Simulation summary

SnGeNBr, sheet by SCAN (remark: doubtful: it includes the strain energy of another functional's geometry) => mixing energy relative to isostructural Sn2NBr and Ge2NBr sheets 7.265 meV per atom